{"compound": "PdZrSc", "space_group": "I4mm, No. 107", "method": "r²SCAN", "Bader charge of Pd [e]": -1.64}